Q: What does r2SCAN give for Cu2Mg11S12 (No. 164)?
A: The formation energy from the elements is -1.5 eV per atom.